Computed values

HSEsol run on defect chalcopyrite CdGa2Se4 (space group I-4) finished: calculated least direct gap = 2.37 eV, density = 5.34 g/cm³, energy above competing phases = -19 meV/atom; vs expt.: smallest direct gap 2.32 eV (thiogallate, 300 K, allowed transition, optical), density 5.32 g/cm³ (defect chalcopyrite)